Calculated properties

crystal, system, theory, remark, result
gaseous Si(OH)(OtBu)3, name: tris(tert-butoxy)(hydroxy)silane, B2GP-PLYP-D3(BJ)//ωB97X-D3(BJ), not checked against measurements, vertical ionization energy 9.58 eV; adiabatic ionization energy 9.01 eV
gaseous RhI4, name: rhodium tetraiodide, r2SCAN-D4//ωB97X-D3(BJ), not checked against measurements, vertical ionization energy 8.29 eV